{"formula": "reaction Rh(cod)(Cp)* → Rh(cyclo[CCHCHCHCH])(cod)* + H* on Rh(111) precovered with 7.6 O per nm²", "case": "1.57 nm² cell, cod: 1,5-cyclooctadiene", "xc": "harmonic transition-state theory on RPBE//rev-vdW-DF2", "remark": "the layer has a lower arrangement that the search missed; the layer rearranges into a higher form than its reference, and a lower one may exist; the search may have missed a lower arrangement of the layer; any barrier to entering the layer is left out; may be too fast, as any rise to the separated fragments isn't counted", "log10 of the reaction probability per collision from the gas (300 °C, if the layer doesn't block it)": -13.8}
{"formula": "bond-breaking step CH3CH2OH* → CH2CH2OH* + hydrogen adatom on ruthenium (0001) with a preadsorbed CH2CHCH2 density of 2.9 nm⁻²", "case": "slab area 1.02 × 10⁻¹⁴ cm² per cell", "xc": "harmonic transition-state theory on optB88-vdW//rev-vdW-DF2", "remark": "the same calculation in rev-vdW-DF2 missed its lab check on clean surfaces' barriers; any barrier to entering the layer is left out", "log10 of the reaction probability per collision from the gas (300 °C, if the layer doesn't block it)": -6.3}
{"formula": "the reaction MoH2Cp2* → MoH2(cyclo[CCHCHCHCH])(Cp)* + H* on Mo(110)", "xc": "harmonic transition-state theory on optB88-vdW//rev-vdW-DF2", "remark": "the same calculation in rev-vdW-DF2 missed its lab check on barriers; it probably has a faster way to split", "log10 of the reaction probability per collision from the gas (300 °C)": 0.0}
{"formula": "loss of one H atom from adsorbed CH3CH(CH3)OH to the Ir(111) surface, leaving CH3CH(CH3)O* and H*, at a chlorine precoverage of 7.8 atoms per nm²", "case": "slab area 1.03 × 10⁻¹⁴ cm² per cell", "xc": "harmonic transition-state theory on optB88-vdW//rev-vdW-DF2", "remark": "the same calculation in rev-vdW-DF2 missed its lab check on clean surfaces' barriers; the barrier may be too high, as the path starts above the reactants' lowest state; the search may have missed a lower arrangement of the layer; may be too fast, as any rise to the separated fragments isn't counted", "log10 of the reaction probability per collision from the gas (300 °C, if the layer doesn't block it)": -10.1}